Q: What does r²SCAN give for Cd(NO<sub>3</sub>)Br in No. 4?
A: The electronic contribution to the dielectric constant from r2SCAN is 3.40.

Q: What does r²SCAN give for CuBe<sub>2</sub>Al in No. 225?
A: The net magnetic moment μ is 0.00 μB/atom.